Simulation summary

- Ru(CH3C(O)CHC(CH2)O)(acac)(CO)2 adsorbed on Ru(10-15), acac: acetylacetonate: r²SCAN+rVV10//rev-vdW-DF2 (remark: the same calculation in rev-vdW-DF2 missed its lab check) ΔEf [Ru(s), CH4(g), H2O(g), H2(g) reference] 10.41 eV
- SiH2SiH2(ads) on (Co,Si)-terminated CoSi(100) (Si precoverage = 12.8 atoms/nm²), 1.17 nm² cell: optB88-vdW//rev-vdW-DF2 (remark: the same calculation in rev-vdW-DF2 missed its lab check on clean surfaces; the surface itself rearranges) formation energy referenced to gas-phase SiH4 and H2 -0.83 eV, change in adsorption energy relative to the clean surface (positive = weaker binding) 1.00 eV